DFT results

We ran DFT-PBEsol on a P dopant on a Se site (P_Se) (site 2 of 2) in ordered BaS0.2Se0.8 in Immm, #71 (1 in every 20 substituted) and found that its net spin magnetization integrated over the cell is 1 μB and its largest atomic spin magnetic moment is 0.626 μB.
When Ga2Al3 in R-3m is calculated with DFT-r2SCAN, the DOS within ~0.4 eV of E_F is 0.350 states/eV per atom.